hexagonal Hf₂HgSe in P6̄m2, no. 187; r²SCAN; incompressibility 115 GPa
monoclinic RbLi₂YF₆ in C2/m, no. 12; r²SCAN; incompressibility 51 GPa
Cu3Au-type VIr₃; GGA-PBE; incompressibility 322 GPa
cubic K₂NaAlF₆ (dipotassium sodium hexafluoroaluminate) in Fm3̄m, no. 225; r²SCAN; incompressibility 54 GPa
rhombohedral Co₄Ga₄Ge in R3̄m, no. 166; r²SCAN; incompressibility 176 GPa
fct CoPt; r²SCAN; incompressibility 230 GPa
hexagonal RhIr₂B₃ in P6₃/mmc, no. 194; r²SCAN; incompressibility 317 GPa
tetragonal Na₂PdH₄ in I4/mmm, no. 139; r²SCAN; incompressibility 24 GPa
orthorhombic V₂BC in Cmcm, no. 63; r²SCAN; incompressibility 282 GPa
HfPd2 in I4/mmm; r²SCAN; incompressibility 171 GPa
orthorhombic W₃BC in Cmcm, no. 63; r²SCAN; incompressibility 354 GPa
orthorhombic Cr₃CoB₂ in Fmm2, no. 42; r²SCAN; incompressibility 221 GPa
orthorhombic Hg₃Au₂S₄ in Pban, no. 50; r2SCAN+rVV10; incompressibility 33 GPa
Th3Ni3Sb4 in I-43d; r2SCAN+rVV10; incompressibility 116 GPa
LuZnSi in I41md; r²SCAN; incompressibility 98 GPa
Ta4WReB4 in P4/m; GGA-PBE; incompressibility 299 GPa
rhombohedral CuBe₄Al in R3̄m, no. 166; r²SCAN; incompressibility 131 GPa
ScCr2O3Cl3 in P21/m; r2SCAN+rVV10; incompressibility 45 GPa
L10 TiIr; GGA-PBE; incompressibility 228 GPa
tetragonal GdAgSn₂ in P4/mmm, no. 123; r²SCAN; incompressibility 69 GPa
hexagonal LaCuPb in P6₃/mmc, no. 194; r²SCAN; incompressibility 66 GPa
delafossite silver chromite; r2SCAN+U; incompressibility 162 GPa
orthorhombic LiSrLuTe₃ in Cmcm, no. 63; r2SCAN+rVV10; incompressibility 40 GPa
Ta2V3Cu in P63/mmc; r²SCAN; incompressibility 206 GPa